DFT results

Calculations on Mg2GaSbO6 (space group R3) with r²SCAN yield a number of 4s electrons per gallium atom in filled states of 0.5, an occupied Ga 4s band centre relative to the VBM of -5.53 eV, a number of 4p electrons per gallium atom in filled states of 0.8, an occupied Ga 4p band centre relative to the VBM of -3.44 eV, a number of 5s electrons per antimony atom in filled states of 0.7 and an occupied Sb 5s band centre relative to the VBM of -7.53 eV.
With r2SCAN+rVV10, we obtain for Sr5Au2Bi5 (space group C2/m) a number of 5d electrons per gold atom in filled states of 9.8, a DOS-weighted average of E − E_F over occupied Au 5d states of -4.80 eV, a number of 6s electrons per bismuth atom in filled states of 1.8, a DOS-weighted average of E − E_F over occupied Bi 6s states of -10.91 eV, a number of 6p electrons per bismuth atom in filled states of 4.3 and a DOS-weighted average of E − E_F over occupied Bi 6p states of -2.22 eV.
Calculations on Cl12Ga2Pb5 (space group C2/m, monoclinic) with r2SCAN+rVV10 yield a number of 6s electrons per lead atom in filled states of 2.0, an occupied Pb 6s band centre relative to the VBM of -7.48 eV, a number of 6p electrons per lead atom in filled states of 1.2, a number of 4s electrons per gallium atom in filled states of 1.8, an occupied Ga 4s band centre relative to the VBM of -2.94 eV and a number of 4p electrons per gallium atom in filled states of 1.1.
With r²SCAN, we obtain for Ag2HfS3 (space group Cmce, orthorhombic) a number of 4d electrons per silver atom in filled states of 9.8, an occupied Ag 4d band centre relative to the VBM of -3.54 eV, a number of 5d electrons per hafnium atom in filled states of 2.6, a number of 3p electrons per sulfur atom in filled states of 4.8 and an occupied S 3p band centre relative to the VBM of -3.13 eV.
Calculations on GeO3Ti (space group I4/m, tetragonal) with r2SCAN+U+rVV10 yield a number of 3d electrons per titanium atom in filled states of 1.9, an occupied Ti 3d band centre relative to the VBM of -4.01 eV, a number of 4s electrons per germanium atom in filled states of 1.6, an occupied Ge 4s band centre relative to the VBM of -4.55 eV, a number of 4p electrons per germanium atom in filled states of 1.1 and an occupied Ge 4p band centre relative to the VBM of -3.08 eV.
With r²SCAN, we obtain for Ga2Si2O7 (space group C2/m) a number of 4s electrons per gallium atom in filled states of 0.5, an occupied Ga 4s band centre relative to the VBM of -5.98 eV, a number of 4p electrons per gallium atom in filled states of 0.7, an occupied Ga 4p band centre relative to the VBM of -3.78 eV, a number of 3p electrons per silicon atom in filled states of 0.9 and an occupied Si 3p band centre relative to the VBM of -4.33 eV.
With r2SCAN+rVV10, we obtain for Tl2IBr3 (space group Ibam) a number of 6s electrons per thallium atom in filled states of 2.0, an occupied Tl 6s band centre relative to the VBM of -3.57 eV, a number of 6p electrons per thallium atom in filled states of 0.8, a number of 5p electrons per iodine atom in filled states of 4.8, an occupied I 5p band centre relative to the VBM of -2.17 eV and a number of 4p electrons per bromine atom in filled states of 5.3.
Calculations on Y2ScPdGa3Ge2 (space group Amm2) with r²SCAN yield a number of 4p electrons per germanium atom in filled states of 3.0 and a DOS-weighted average of E − E_F over occupied Ge 4p states of -3.24 eV.
Calculations on Cu(C3H4O3N)2·2H2O (space group P-1, triclinic) with r2SCAN+rVV10 yield a number of 2p electrons per nitrogen atom in filled states of 3.2, an occupied N 2p band centre relative to the VBM of -5.70 eV, a number of 1s electrons per hydrogen atom in filled states of 0.5, an occupied H 1s band centre relative to the VBM of -6.08 eV, a number of 3d electrons per copper atom in filled states of 9.3 and an occupied Cu 3d band centre relative to the VBM of -2.07 eV.
With r²SCAN, we obtain for GaGe3Pt4Sr2 (space group P-4m2, tetragonal) a number of 4s electrons per germanium atom in filled states of 1.5, a DOS-weighted average of E − E_F over occupied Ge 4s states of -9.06 eV, a number of 4p electrons per germanium atom in filled states of 3.0 and a DOS-weighted average of E − E_F over occupied Ge 4p states of -3.70 eV.
Calculations on Pt5Ti3 (space group Fmmm, orthorhombic) with r²SCAN yield a number of 3d electrons per titanium atom in filled states of 2.8, a DOS-weighted average of E − E_F over occupied Ti 3d states of -2.48 eV, a number of 5d electrons per platinum atom in filled states of 8.9 and a DOS-weighted average of E − E_F over occupied Pt 5d states of -4.06 eV.
Calculations on F6LuRh (space group Fm-3m, cubic) with r²SCAN yield a number of 5d electrons per lutetium atom in filled states of 1.0, an occupied Lu 5d band centre relative to the VBM of -4.77 eV, a number of 4f electrons per lutetium atom in filled states of 14, an occupied Lu 4f band centre relative to the VBM of -2.50 eV, a number of 4d electrons per rhodium atom in filled states of 7.0 and an occupied Rh 4d band centre relative to the VBM of -1.77 eV.
With r²SCAN, we obtain for Ga3PdY2Zn4 (space group P-4m2, tetragonal) a number of 4s electrons per gallium atom in filled states of 1.4, a DOS-weighted average of E − E_F over occupied Ga 4s states of -6.83 eV, a number of 4p electrons per gallium atom in filled states of 3.1 and a DOS-weighted average of E − E_F over occupied Ga 4p states of -2.80 eV.
With r2SCAN+rVV10, we obtain for C12H14N2O6P2Zn (space group P-1, triclinic) a number of 2p electrons per nitrogen atom in filled states of 3.6, an occupied N 2p band centre relative to the VBM of -4.18 eV, a number of 1s electrons per hydrogen atom in filled states of 0.7, an occupied H 1s band centre relative to the VBM of -5.62 eV, a number of 3d electrons per zinc atom in filled states of 9.9 and an occupied Zn 3d band centre relative to the VBM of -3.76 eV.
With r2SCAN+U, we obtain for CuFe2H2As2O10 (space group P-1) a number of 4s electrons per arsenic atom in filled states of 0.5, an occupied As 4s band centre relative to the VBM of -10.09 eV, a number of 4p electrons per arsenic atom in filled states of 1.2, an occupied As 4p band centre relative to the VBM of -6.01 eV, a number of 2p electrons per oxygen atom in filled states of 5.0 and an occupied O 2p band centre relative to the VBM of -3.58 eV.
Calculations on AgSeO4 (space group C2/c) with r²SCAN yield a number of 4d electrons per silver atom in filled states of 9.4, an occupied Ag 4d band centre relative to the VBM of -3.09 eV, a number of 4p electrons per selenium atom in filled states of 1.4, an occupied Se 4p band centre relative to the VBM of -6.36 eV, a number of 2p electrons per oxygen atom in filled states of 4.8 and an occupied O 2p band centre relative to the VBM of -3.40 eV.
With r²SCAN, we obtain for Ge2Nb2Y (space group I4/mmm, tetragonal) a number of 4p electrons per germanium atom in filled states of 3.0 and a DOS-weighted average of E − E_F over occupied Ge 4p states of -3.24 eV.
With r²SCAN, we obtain for Sr2Zn4SnGe3 (space group P-4m2) a number of 4s electrons per germanium atom in filled states of 1.7, a DOS-weighted average of E − E_F over occupied Ge 4s states of -8.72 eV, a number of 4p electrons per germanium atom in filled states of 3.9 and a DOS-weighted average of E − E_F over occupied Ge 4p states of -2.92 eV.
Calculations on Br6SnTl3 (space group R-3, rhombohedral) with r2SCAN+rVV10 yield a number of 4p electrons per bromine atom in filled states of 5.3 and an occupied Br 4p band centre relative to the VBM of -2.77 eV.
Calculations on Cr3Rh (space group Pm-3n, cubic) with r²SCAN yield a number of 3d electrons per chromium atom in filled states of 5.0, a DOS-weighted average of E − E_F over occupied Cr 3d states of -2.12 eV, a number of 4d electrons per rhodium atom in filled states of 8.3 and a DOS-weighted average of E − E_F over occupied Rh 4d states of -3.06 eV.
With r²SCAN, we obtain for Re4Si7 (space group Cm, monoclinic) a number of 5d electrons per rhenium atom in filled states of 6.3, a DOS-weighted average of E − E_F over occupied Re 5d states of -3.51 eV, a number of 3p electrons per silicon atom in filled states of 2.7 and a DOS-weighted average of E − E_F over occupied Si 3p states of -5.09 eV.
Calculations on C2H18MnN2O12S2 (space group P-1) with r2SCAN+U+rVV10 yield a number of 2p electrons per carbon atom in filled states of 2.9, an occupied C 2p band centre relative to the VBM of -6.02 eV, a number of 3p electrons per sulfur atom in filled states of 1.2, an occupied S 3p band centre relative to the VBM of -6.95 eV, a number of 2p electrons per oxygen atom in filled states of 5.0 and an occupied O 2p band centre relative to the VBM of -4.12 eV.
With r2SCAN+rVV10, we obtain for K4Np3ScSe8 (space group R-3m, rhombohedral) a number of 4p electrons per selenium atom in filled states of 4.8 and an occupied Se 4p band centre relative to the VBM of -2.89 eV.
With r2SCAN+U, we obtain for Bi2NiO6Pd (space group P2_1/c, monoclinic) a number of 6s electrons per bismuth atom in filled states of 1.8, an occupied Bi 6s band centre relative to the VBM of -8.62 eV, a number of 6p electrons per bismuth atom in filled states of 1.3, an occupied Bi 6p band centre relative to the VBM of -4.12 eV, a number of 3d electrons per nickel atom in filled states of 8.2 and an occupied Ni 3d band centre relative to the VBM of -3.53 eV.
With r²SCAN, we obtain for AlScY (space group Cmcm, orthorhombic) a number of 4d electrons per yttrium atom in filled states of 2.2, a DOS-weighted average of E − E_F over occupied Y 4d states of -1.56 eV, a number of 3d electrons per scandium atom in filled states of 1.8, a DOS-weighted average of E − E_F over occupied Sc 3d states of -0.93 eV, a number of 3p electrons per aluminum atom in filled states of 2.4 and a DOS-weighted average of E − E_F over occupied Al 3p states of -1.86 eV.
Calculations on Ba2Mg12Si7 (space group P-6, hexagonal) with r²SCAN yield a number of 5p electrons per barium atom in filled states of 6.0, an occupied Ba 5p band centre relative to the VBM of -14.00 eV, a number of 3p electrons per silicon atom in filled states of 4.5 and an occupied Si 3p band centre relative to the VBM of -2.37 eV.
With r2SCAN+rVV10, we obtain for δ-GaSe (space group P6_3mc, hexagonal) a number of 4s electrons per gallium atom in filled states of 1.1, an occupied Ga 4s band centre relative to the VBM of -6.89 eV, a number of 4p electrons per gallium atom in filled states of 1.8, a number of 4p electrons per selenium atom in filled states of 4.4 and an occupied Se 4p band centre relative to the VBM of -3.30 eV.
With r²SCAN, we obtain for Pd2Zn (space group I4/mmm, tetragonal) a number of 4d electrons per palladium atom in filled states of 9.5, a DOS-weighted average of E − E_F over occupied Pd 4d states of -2.61 eV, a number of 3d electrons per zinc atom in filled states of 10 and a DOS-weighted average of E − E_F over occupied Zn 3d states of -7.14 eV.
Calculations on Rh3SbY2 (space group P6_3/mmc, hexagonal) with r²SCAN yield a number of 4d electrons per yttrium atom in filled states of 2.1, a DOS-weighted average of E − E_F over occupied Y 4d states of -2.36 eV, a number of 4d electrons per rhodium atom in filled states of 8.4, a DOS-weighted average of E − E_F over occupied Rh 4d states of -2.42 eV, a number of 5s electrons per antimony atom in filled states of 1.4 and a DOS-weighted average of E − E_F over occupied Sb 5s states of -10.59 eV.
Calculations on B2Br8LiRb (space group R-3, rhombohedral) with r2SCAN+rVV10 yield a number of 4p electrons per rubidium atom in filled states of 6.0, an occupied Rb 4p band centre relative to the VBM of -9.16 eV, a number of 2p electrons per boron atom in filled states of 2.2, a number of 4p electrons per bromine atom in filled states of 5.3 and an occupied Br 4p band centre relative to the VBM of -1.63 eV.
With r²SCAN, we obtain for Li2NiAl8 (space group P4/mmm) a number of 3d electrons per nickel atom in filled states of 8.9, a DOS-weighted average of E − E_F over occupied Ni 3d states of -2.80 eV, a number of 3p electrons per aluminum atom in filled states of 2.2 and a DOS-weighted average of E − E_F over occupied Al 3p states of -3.70 eV.
Calculations on MgTe8Y6 (space group Fm-3m, cubic) with r2SCAN+rVV10 yield a number of 4d electrons per yttrium atom in filled states of 2.1, a number of 5s electrons per tellurium atom in filled states of 1.7, a DOS-weighted average of E − E_F over occupied Te 5s states of -12.51 eV, a number of 5p electrons per tellurium atom in filled states of 4.7 and a DOS-weighted average of E − E_F over occupied Te 5p states of -4.16 eV.